Simulation summary

Q: What does HSE06 on r2SCAN geometries give for a Ga atom (neighbours O at 1.85, 1.88, 1.90 and 1.92 Å; H at 1.91 Å; nearest metal Ga at 3.02 Å; 1.91 Å from the defect) at an O vacancy with one H 4.1 Å away (charge 0; as H on metal; the missing O was bonded to 1 In and 2 Ga; the metals nearest to the vacant site are In at 1.7 Å, Ga at 2.3 Å, Zn at 2.3 Å, Zn at 3.8 Å and Ga at 3.8 Å) in a-InGaZnO₄ at a low density of 4.75 g/cm³ (remark: a learned potential made the glass; this form is never the stable one in HSE06)?
A: The net s spin on the atom (in its PAW sphere) is 0.003 electrons, the net p spin on the atom (in its PAW sphere) is 0.004 electrons and the net d spin on the atom (in its PAW sphere) is 0.002 electrons.